DFT results

Formula; Symmetry; Functional; Result
Rh deposited on Rh(100) at 620 K at a rate of 0.1 ML/s; -; VASP (PBE); "activation energy for terrace diffusion 0.800 eV; activation barrier for downward interlayer transport 1.03 eV; log10 island density (cm^-2) 12.00; uncoated seed fraction at a nominal thickness of 1 ML 26.2 %; share of atoms swapped into the seed layer 0.0 %"
ZnCl2; R-3m; rev-vdW-DF2; calculated band gap 4.0 eV
SrMgGeO4; Pnma; DFT-r2SCAN; formation energy -2.6 eV atom⁻¹
Li2ZnF4; P4122; DFT-r2SCAN; total magnetic moment per atom 0.0 μB per atom